DFT results

r²SCAN gives the (100) surface of Hf5TiN5 [C2/m] (9.4 Å film) a specific surface energy of 2.98 J/m^2.